First-principles data

Compound	System	Method	Remark	Forward activation barrier from the adsorbed reactant [eV]
cleavage of adsorbed CH3C(CH2)CH2 into a surface-bound trimethylenemethane ligand and one hydrogen adatom on Ru(10-15)	tmm: trimethylenemethane	optB88-vdW//rev-vdW-DF2	the same calculation in rev-vdW-DF2 missed its lab check	0.52
the reaction CH3CC* → CH2CC* + H* on Mo(110)	-	optB88-vdW//rev-vdW-DF2	the same calculation in rev-vdW-DF2 missed its lab check	0.78